Compound	Space group	System	experiment	Functional	Remark	Result
In8PAs3Sb4	Pmm2	-	-	r²SCAN+D3(BJ)-ATM	-	calculated gap between filled and empty levels 0.000 eV
Sr2PtSn6 (0001)	P-3m1	12.0 Å thick layer	-	LDA	-	work function 4.44 eV
Nb2WReSe8	Pmm2	Bi incorporated on the Re sublattice (BiRe), 1 of 4 replaced	-	r²SCAN	doubtful	net spin moment of the cell 5.904 μB
Ti5In2Sb (100)	I4/mmm	6.2 Å thick layer	-	PET-OMAD-S (machine-learned potential)	-	surface energy 1.41 J/m2
Hf3PAs	Cmcm	-	-	HSE	-	formation energy -0.93 eV/atom
AgCu9 (100)	Cmmm	3.6 Å thick layer	-	r²SCAN	-	mean distance to the nearest neighbour 2.460 Å; distance between the film's outermost nuclei 2.801 Å; shortest distance between two atoms 2.421 Å
B1 AgBr	-	neutral vacancy on the Ag sublattice (VAg), Br-rich limit, 32-atom supercell	-	r²SCAN	-	formation energy -0.51 eV
VNbO4 (100)	P-421m	7.0 Å thick layer	-	GGA-PBEsol	-	density of states within about 0.2 eV of the Fermi level 0.486 states/eV per atom; spin polarisation near the Fermi level 87.83 %; largest spin moment on one atom 1.312 μB
Pt2Pd7 (10-10)	P-62m	6.6 Å thick layer	-	HISS	doubtful: it includes the strain energy of another functional's geometry	surface energy 1.47 J/m2
Ca2MgNi2 (100)	Immm	12.4 Å thick layer	-	HSE	-	density of states within about 0.2 eV of the Fermi level 0.403 states/eV per atom
HgZn2S2Se	R3m	-	-	HSE	-	calculated widest gap near the Fermi level 1.001 eV; calculated gap between filled and empty levels 1.001 eV
Mo2Si3C5	Cm	-	-	r²SCAN	-	lattice constant a 5.696 Å; lattice constant b 15.28 Å; lattice constant c 3.179 Å
CdS	Cm	P incorporated on the S sublattice (PS) (site 4 of 6), 1 of 24 replaced	undoped CdS (P63mc): band gap = 2.45 eV (298 K)	HSE	doubtful: the cells may be in different spin or electronic states, so their differences needn't come from the stated change	calculated widest gap near the Fermi level 1.683 eV; net spin moment of the cell 0.000 μB; largest spin moment on one atom 0.000 μB
B11 TiAu	P4/nmm	-	-	OFR2	-	density of states within about 0.4 eV of the Fermi level 0.579 states/eV per atom
scheelite-type CaMoO4	-	Ga incorporated on the Mo sublattice (GaMo), 1 of 4 replaced	-	r²SCAN+rVV10	-	net spin moment of the cell 3 μB; largest spin moment on one atom 0.582 μB
Ca3Au2AgIn3	P31m	neutral vacancy on the Au sublattice (VAu), 27-atom supercell	-	r²SCAN	-	density of states within about 0.4 eV of the Fermi level 0.499 states/eV per atom
Al3AsSb2 (10-10)	P63mc	3.7 Å thick layer	-	rSCAN	doubtful: it includes the strain energy of another functional's geometry	surface energy 0.49 J/m2
TiSn2TaSe8	P2/m	-	-	rev-vdW-DF2	-	calculated band gap 0.00 eV
Ba4Au3	-	(10-11) film, ≈9 Å thick, Ba → Sr substitution at the outermost Ba sites	-	HSE	-	calculated band gap 0.00 eV
CsNaPH	P3m1	Ca incorporated on the Na sublattice (CaNa), 1 of 9 replaced	-	r²SCAN+D3(BJ)	-	substitution energy 0.00 eV
IrSn2	Fm-3m	Bi substituting for Sn, 1 in 16	-	vdW-DF3-opt2	-	substitution energy 0.55 eV
Ba2Au5As3	P-4m2	neutral Au-on-Ba antisite defect (AuBa), 30-atom supercell, referenced to the pure elements	-	r²SCAN	-	formation energy 3.32 eV
Mg7Pd2Ag (11-20)	P3m1	4.6 Å thick layer	-	GGA-PBEsol	-	work function 3.57 eV
CoCu2	P-6m2	-	-	PET-OMat-S (machine-learned potential)	-	shear modulus (Hill average) 58.58 GPa; Young's modulus (Hill average) 156.4 GPa; elastic constant C11 258.8 GPa; elastic constant C12 142.2 GPa; elastic constant C13 86.30 GPa; elastic constant C33 274.8 GPa
Sr4Pt2Au (0001)	R-3m	8.5 Å thick layer	-	HSE	doubtful: it includes the strain energy of another functional's geometry	surface energy 0.39 J/m2
RbNaHg2Br6 (11-20)	R-3	7.1 Å thick layer	-	GGA-PBEsol	-	mean distance to the nearest neighbour 2.698 Å; distance between the film's outermost nuclei 6.193 Å; shortest distance between two atoms 2.512 Å
Y6In5Ga	Cmmm	-	-	r²SCAN+D3(BJ)-ATM+SOC	doubtful: it includes the strain energy of another functional's geometry	formation energy -0.64 eV/atom
Au3Ag2Bi3	P63/mcm	Zn incorporated on the Ag sublattice (ZnAg), 1 of 8 replaced	-	r²SCAN+SOC	-	density of states within about 0.4 eV of the Fermi level 0.377 states/eV per atom
MgRh2In	P4/mmm	neutral In vacancy, 32-atom cell, from the pure elements	-	optB88-vdW	doubtful: it includes the strain energy of another functional's geometry	formation energy 3.32 eV
Cd3S2Te	Fdd2	-	-	HSE	-	calculated widest gap near the Fermi level 1.651 eV; calculated gap between filled and empty levels 1.651 eV
ScTa5Nb10C8	P3m1	middle pair	-	r²SCAN	doubtful	interaction energy of the pair (negative for attraction) 0.041 eV
V3Mn2Al2	R-3m	neutral Mn-on-Al antisite defect (Mn(Al)), 28-atom supercell	-	GGA-PBEsol	-	density of states within about 0.4 eV of the Fermi level 0.812 states/eV per atom; spin polarisation near the Fermi level -8.77 %; net spin moment of the cell 1.408 μB; largest spin moment on one atom 0.963 μB